Q: What does PBEsol ΔSCF on r²SCAN+rVV10 geometries give for a C atom (bonded to O and 2 C, and to Rh of the surface; C-O 1.40 Å, C-C 1.44 to 1.51 Å, C-surface Rh 2.08 Å) of intact adsorbed hexafluoroacetylacetone (enol) on Rh(111) (clean surface) (θ = 1.01 nm⁻²) (remark: not checked against measurements)?
A: The core-level C 1s binding-energy shift (relative to C bonded to O and 2 C in gaseous Hhfac, 1.31, 1.36 and 1.52 Å from its heavy neighbours, after adding the adsorbate-free surface's work function) is -2.95 eV.

Q: What does HSE06 ΔSCF on r²SCAN+rVV10 geometries give for a C atom (bonded to H, C and N; one of 2 alike) of intact adsorbed 1,3-dimethylimidazol-2-ylidene on amorphous HfO2 with 6.7 OH per nm² (coverage 0.84 per nm²) (remark: not checked against measurements; one small patch, and a learned potential made the glass)?
A: The core-level C 1s binding-energy shift (relative to C bonded to H, C and N in gaseous IMe) is -0.11 eV.

Q: What does HSE06 ΔSCF on r²SCAN+rVV10 geometries give for a C atom (in C12H27HfO3; bonded to 3 H and C; one of 9 alike) of the adsorbed product of the step N-H* + Hf(OtBu)4 → N-Hf(OtBu)3* + tBuOH on β-Si3N4(0001) with 6.0 NH2 and 6.0 NH per nm² (coverage 0.67 per nm²) (remark: not checked against measurements; the product may have lower forms)?
A: The core-level C 1s binding-energy shift (relative to C bonded to 3 H and C in gaseous Hf(OtBu)4) is -1.10 eV.

Task: estimate the r²SCAN ΔSCF result for the complex formed by a carbon atom occupying an oxygen lattice site and a vacant oxygen site (C_{O}–Va_{O}) in baddeleyite (ZrO2) (charge 0, on the O site with 3 Zr at 2.05 to 2.16 Å and the O site with 4 Zr at 2.15 to 2.27 Å, atom: C with 4 Zr at 2.09 to 2.26 Å and 1 O at 2.71 Å, part of the defect) (remark: such values missed their lab check; less sure, as charge may have moved towards the hole).
Answer: ΔE_B(C 1s) relative to C_i (q = +4) -11.19 eV and final-state contribution to the C 1s core-level shift relative to interstitial C in charge state +4 -1.65 eV

Q: What does r²SCAN ΔSCF on r²SCAN+rVV10 geometries give for a C atom (in C2F4; bonded to 2 F and C, and to O of the surface) of reacted C2F4 (turned into C2HF4O (with OH from the slab, on Si)) on α-cristobalite SiO2(101) with 4.9 single silanols per nm² (coverage 0.61 per nm²) (remark: not checked against measurements; other products may be lower)?
A: The C 1s binding energy shift relative to C bonded to 2 F and C in gas-phase C2F4 is 0.62 eV, the initial-state C 1s binding energy shift with respect to C bound to 2 F and another C in gaseous C2F4 is 1.33 eV and the C 1s BE shift due to final-state effects (ref. C bound to 2 F and C in C2F4 vapour) is -0.71 eV.

Task: estimate the PBEsol ΔSCF on r²SCAN+rVV10 geometries result for a C atom (in C6H19N3Sn; bonded to 3 H and N; one of 6 alike) of reacted Sn(NMe2)4 (split into C6H19N3Sn (with H from the slab, on Si) and C2H6N (on Si)) on Si(100)-(2×1) with one OH and one H coadsorbed on each dimer in a non-alternating arrangement along the row (θ = 0.85 nm⁻²) (remark: not checked against measurements; other products may be lower).
Answer: C 1s core-level shift relative to C bonded to 3 H and N in gas-phase Sn(NMe2)4 -0.51 eV

Task: estimate the r²SCAN ΔSCF on r²SCAN+rVV10 geometries result for a C atom (bonded to O and 2 C, and to Mo of the surface) of intact adsorbed acetone on Mo(110) (clean surface) (θ = 0.89 nm⁻²) (remark: not checked against measurements).
Answer: core-level C 1s binding-energy shift (relative to C bonded to O and 2 C in gaseous acetone, after adding the adsorbate-free surface's work function) -3.96 eV, initial-state part of the C 1s shift (relative to C bonded to O and 2 C in gaseous acetone, after adding the adsorbate-free surface's work function) -0.03 eV and final-state (screening) part of the C 1s shift (relative to C bonded to O and 2 C in gaseous acetone, after adding the adsorbate-free surface's work function) -3.93 eV

Task: estimate the RPBE ΔSCF on r²SCAN+rVV10 geometries result for a C atom (in C10H8Co; bonded to H, 2 C and Co; one of 8 alike) of reacted CoCp2 (split into C10H8Co (on Ru) and 2 × H (on Ru)) on bare RuAl(110) (coverage 1.00 per nm²) (remark: not checked against measurements; other products may be lower).
Answer: XPS chemical shift of C 1s vs. C bonded to 4 H in CH4(g) (adsorbate-free surface work function added) -1.73 eV

Task: estimate the r²SCAN ΔSCF on r²SCAN+rVV10 geometries result for a C atom (bonded to 3 H and N) of intact adsorbed MeNH2 on bare NiAl(110) (coverage 1.08 per nm²) (remark: not checked against measurements).
Answer: core-level C 1s binding-energy shift (relative to C bonded to 3 H and N in gaseous MeNH2, after adding the adsorbate-free surface's work function) -0.51 eV, initial-state part of the C 1s shift (relative to C bonded to 3 H and N in gaseous MeNH2, after adding the adsorbate-free surface's work function) 1.80 eV and final-state (screening) part of the C 1s shift (relative to C bonded to 3 H and N in gaseous MeNH2, after adding the adsorbate-free surface's work function) -2.31 eV

Task: estimate the PBEsol ΔSCF on r²SCAN+rVV10 geometries result for a C atom (bonded to 3 H and Al; one of 2 alike) of intact adsorbed AlMe2(OiPr) on clean CoSi2(111) surface with Si–Co–Si trilayer termination (θ = 0.91 nm⁻²) (remark: not checked against measurements; at best metastable, as a reacted form is lower).
Answer: C 1s binding energy shift relative to C bonded to 3 H and Al in gas-phase dimethylaluminum isopropoxide, after adding the work function of the adsorbate-free surface -1.71 eV

Task: estimate the r²SCAN ΔSCF on r²SCAN+rVV10 geometries result for a C atom (bonded to H and 2 C) of intact adsorbed benzene on bare NiSi(010), in the setting Pnma, whose b is the shortest axis (coverage 0.89 per nm²) (remark: not checked against measurements; the thin slab distorts; the surface is metastable, as it has a lower form).
Answer: core-level C 1s binding-energy shift (relative to C bonded to H and 2 C in gaseous C6H6, after adding the adsorbate-free surface's work function) -1.51 eV, initial-state part of the C 1s shift (relative to C bonded to H and 2 C in gaseous C6H6, after adding the adsorbate-free surface's work function) 2.20 eV and final-state (screening) part of the C 1s shift (relative to C bonded to H and 2 C in gaseous C6H6, after adding the adsorbate-free surface's work function) -3.71 eV

Task: estimate the r²SCAN ΔSCF on r²SCAN+rVV10 geometries result for a C atom (bonded to 3 H and C; one of 3 alike) of intact adsorbed tBuNH2 on bare Ru(0001) (coverage 0.99 per nm²) (remark: not checked against measurements).
Answer: core-level C 1s binding-energy shift (relative to C bonded to 3 H and C in gaseous tBuNH2, after adding the adsorbate-free surface's work function) -0.64 eV, initial-state part of the C 1s shift (relative to C bonded to 3 H and C in gaseous tBuNH2, after adding the adsorbate-free surface's work function) 1.77 eV and final-state (screening) part of the C 1s shift (relative to C bonded to 3 H and C in gaseous tBuNH2, after adding the adsorbate-free surface's work function) -2.41 eV